compound  symmetry  case  theory  theoretical largest gap near EF [eV]  theoretical energy of the lowest unoccupied state relative to the highest occupied state [eV]
In₃Ga₂Sb₅  Cm  Gaᵢ (q = 0) defect, 30-site supercell  HSE06  0.465  0.000